At the PET-OMat-S (machine-learned potential) level, cubic SnO2 (Pa-3, cubic) shows a lowest optical phonon at the zone centre (negative if imaginary) of 101.2 cm⁻¹. At the GGA-PBEsol level, BaCaO2 (P-6m2) shows a lowest optical phonon at the zone centre (negative if imaginary) of 124.7 cm⁻¹ and a mean electronic relative permittivity of 4.529. According to GGA-PBE, NbHfO4 (Cmmm, orthorhombic) has a lowest optical phonon at the zone centre (negative if imaginary) of 107.2 cm⁻¹. According to PET-OMat-S (machine-learned potential), Ga5AlN6 (R3) has a lowest optical phonon at the zone centre (negative if imaginary) of 148.3 cm⁻¹. According to MACE-MPA-0 (machine-learned potential), HfCo3P2 (P6/mmm) has a lowest optical phonon at the zone centre (negative if imaginary) of 63.73 cm⁻¹. At the r²SCAN+rVV10 level, Ba2Bi2Te5 (P-3m1) (on the lattice of Pb2Bi2Te5) shows a lowest optical phonon at the zone centre (negative if imaginary) of -32.16 cm⁻¹. According to MACE-MPA-0 (machine-learned potential), CoNiAl2 (P2/m, monoclinic) has a lowest optical phonon at the zone centre (negative if imaginary) of 82.09 cm⁻¹. At the PET-OMat-S (machine-learned potential) level, LaLuO3 (P3m1) shows a lowest optical phonon at the zone centre (negative if imaginary) of 93.66 cm⁻¹. According to PBE+D3(BJ), ordered LaCl1.5I1.5 (Amm2, orthorhombic) (+1.5% uniaxial deformation along [100], cell otherwise fixed) has a lowest optical phonon at the zone centre (negative if imaginary) of 46.72 cm⁻¹ and a mean electronic relative permittivity of 5.007. At the GGA-PBEsol level, PbAs (P-6m2, hexagonal) shows a lowest optical phonon at the zone centre (negative if imaginary) of 31.41 cm⁻¹. At the r²SCAN level, PtS-type PtO shows a lowest optical phonon at the zone centre (negative if imaginary) of 136.0 cm⁻¹. According to vdW-DF-C09, LiFeN (P63mc, hexagonal) (ε_[0001] = -0.75%, uniaxial) has a lowest optical phonon at the zone centre (negative if imaginary) of 75.47 cm⁻¹. According to MACE-MPA-0 (machine-learned potential), Nb3PtSi4 (Pm) has a lowest optical phonon at the zone centre (negative if imaginary) of 66.81 cm⁻¹. According to MACE-MPA-0 (machine-learned potential), In2AlAs2Sb (P3m1, trigonal) has a lowest optical phonon at the zone centre (negative if imaginary) of 32.58 cm⁻¹. At the r²SCAN level, HfVMo2 (P2/m, monoclinic) shows a lowest optical phonon at the zone centre (negative if imaginary) of 121.3 cm⁻¹. According to Stillinger-Weber (force field), a sheet of MoTe2 (uniaxially strained in-plane by -1.6%, normal to a shortest lattice vector) has a lowest optical phonon at the zone centre (negative if imaginary) of 116.6 cm⁻¹. At the PET-MAD-S 1.6 (machine-learned potential) level, NbW6 (Fmmm, orthorhombic) shows a lowest optical phonon at the zone centre (negative if imaginary) of 49.49 cm⁻¹. According to PET-OMat-S+D3(BJ) (machine-learned potential), zinc-blende InP (F-43m) (+2.4% uniaxial strain along [001], other dimensions held) has a lowest optical phonon at the zone centre (negative if imaginary) of 286.0 cm⁻¹. At the GGA-PBEsol level, Mg3CdO4 (Pm-3m) (+1% biaxial strain in the (110) plane) shows a lowest optical phonon at the zone centre (negative if imaginary) of 136.1 cm⁻¹, a mean electronic relative permittivity of 3.987 and a long-wavelength refractive index (mean over directions) of 1.997. At the GGA-PBEsol level, Na3As (P63/mmc, hexagonal) shows a lowest optical phonon at the zone centre (negative if imaginary) of 59.93 cm⁻¹. At the PET-OMat-S (machine-learned potential) level, PbGeSSe (Pmm2, orthorhombic) shows a lowest optical phonon at the zone centre (negative if imaginary) of -98.48 cm⁻¹. According to GGA-PBE, Cs2GeCl6 (Fm-3m, cubic) (under biaxial strain of -2.25% in the (001) plane, other dimensions fixed) has a lowest optical phonon at the zone centre (negative if imaginary) of 51.54 cm⁻¹. At the PBE+D3 level, half-Heusler LiZnN (under biaxial strain of +0.8% in the (110) plane) shows a lowest optical phonon at the zone centre (negative if imaginary) of 345.6 cm⁻¹. At the r²SCAN level, BaAl2HfO6 (R32) shows a lowest optical phonon at the zone centre (negative if imaginary) of -239.7 cm⁻¹.